Crystal, Symmetry, Case, Functional, Remark, Result
monoclinic TlAuBr4, C2/m, "atomically thin sheet, number of layers: 1", HISS+SOC, -, electron affinity 5.31 eV
Fe5Co2Pt2Ni, P4mm, -, HSE06, -, net magnetic moment 2.16 μB per atom
MnTa2F12, P-1, "sheet, 1 layer", r2SCAN+rVV10, -, largest spin moment on one atom 4.422 μB
orthorhombic PdK2S2 (010) surface, Cmc21, 11.5 Å thick film, r2SCAN+SOC, doubtful: it includes the strain energy of another functional's geometry, surface energy 0.58 J/m²
monoclinic Ga4Pd2CaSrSi2, C2, -, vdW-DF-C09, -, volume 18.7 Å³ per atom
tetragonal Pd12Ti3Zr, P4/mmm, "neutral missing palladium atom (v(Pd)) (site 4 of 5), 32 atoms/cell", PBEsol, "doubtful: the average over energy may be far from the value at the Fermi level itself, and can even change the other way", density of states within about 0.4 eV of the Fermi level 0.807 states/eV per atom
orthorhombic MoW2Ta (010) surface, Immm, 8.9 Å thick film, HSE06, -, density of states within about 0.2 eV of the Fermi level 0.513 states/eV per atom
monoclinic NbTaN (010) surface, P21/m, 9.3 Å thick film, LDA, doubtful: it includes the strain energy of another functional's geometry, surface energy 3.11 J/m²